DFT results

When Pb₂In₃PaTe₆ in No. 12 is calculated with r²SCAN+rVV10, the effective electron mass in the b direction is 42 m₀ and the electron effective mass at 3° from the a axis is 46 m₀.
We ran r2SCAN on La₂IrZn₃Ga₄ in No. 115 and found that its ΔH_f is -0.59 eV atom⁻¹.
When CdH₂P₂O₇ in No. 15 is calculated with r2SCAN, the volume per atom is 11.4 Å³ per atom.
We ran r2SCAN on Ba₂TaN₃ in No. 15 and found that its principal component of the electric field gradient at the tantalum site is 8.62 ×10²¹ V/m², its asymmetry parameter η of the Ta EFG tensor is 0.92, its magnitude of e²qQ/h at the Ta site is 661 MHz and its highest Ta NQR frequency is 129 MHz.
We ran r2SCAN on BaRhIn₆ in No. 123 (remark: metallic, and in good metals electrons carry most of the heat) and found that its ratio of bulk modulus to shear modulus is 2.13, its compressional wave velocity is 3.57 km/s, its transverse elastic wave velocity v_t is 1.92 km/s, its average speed of sound is 2.14 km/s, its Debye characteristic temperature is 214 K and its κ_ph,min is 0.47 W/(m K).
When BiCm₃O₃ in No. 12 is calculated with HSE06, the calculated VBM–CBM gap is 0.50 eV.
When CaNiPaS4 in P21/m is calculated with r2SCAN, the density of states at the Fermi level is 0.22 per eV per atom.
When Ti2NiPtAl2 in P-6m2 is calculated with r2SCAN, the magnitude of the Ti spin magnetic moment with spin-orbit coupling is 0.42 μB.